At the PET-OMat-S (machine-learned potential) level, Zr$_3$Si$_3$N$_8$ in R$\bar{3}$m, rhombohedral shows a B$_0$ of 210 GPa. According to GGA-PBE, ScInS$_2$Te in Imm2, orthorhombic has a B$_0$ of 12 GPa. At the MACE-MPA-0 (machine-learned potential) level, ZrVH$_4$ in R$\bar{3}$m, rhombohedral shows a B$_0$ of 143 GPa. At the GGA-PBE level, Sc3Y2GaN6 in R3 shows a B$_0$ of 131 GPa. At the MACE-MPA-0 (machine-learned potential) level, GaAlSe$_3$ in Cm, monoclinic shows a B$_0$ of 37 GPa. According to GGA-PBEsol, Cs$_2$HgF$_4$ in I4/mmm, tetragonal has a B$_0$ of 34 GPa. At the SevenNet-0+D3(BJ) (machine-learned potential) level, HgMg$_2$S$_2$Se in Imm2, orthorhombic shows a B$_0$ of 52 GPa. At the GGA-PBEsol level, Cs$_4$CdAsP in R3m, rhombohedral shows a B$_0$ of 13 GPa. According to SevenNet-l3i5 (machine-learned potential), Mg3PAs in Pmm2 has a B$_0$ of 53 GPa. At the RPBE level, Cu3Au-type PdAu$_3$ shows a B$_0$ of 119 GPa. Experimentally, Si (Fd-3m) has a bulk modulus of 99 GPa (experimental reference value). According to GFN1-xTB (tight binding), diamond cubic elemental silicon in Fd$\bar{3}$m, cubic has a B$_0$ of 84 GPa. As measured, ZnSe (F-43m) has a bulk modulus of 62 GPa (zincblende, ultrasonic). According to r²SCAN, zinc-blende ZnSe in F$\bar{4}$3m, cubic has a B$_0$ of 66 GPa.